First-principles data

ωB97X-D3(BJ) predicts that the gas-phase reaction HfCl4 + Si(OH)(NH2)3 → Hf(OSi(NH2)3)Cl3 + HCl (second reactant: a molecular model of a silanol on nitride; surface modeled: silicon nitride) has a H-Cl distance (new bond in the second product) of 1.28 Å and a H-Cl Mayer bond order (new bond in the second product) of 0.99.

ωB97X-D3(BJ) predicts that the transition state of the gas-phase silylation SiH2Cl2 + SiHCl3 → SiH2ClSiCl3 + HCl (singlet path) has a H-Cl distance (forming bond) of 1.69 Å and a H-Cl Mayer bond order (forming bond) of 0.30.